Computed values

Y3VCo8 (No. 160)
functional: r2SCAN
highest magnetic moment on any atom: 1.88 Bohr magnetons
volume magnetization μ_0M: 0.58 T
magnitude of the spin polarization at the Fermi level: 27 %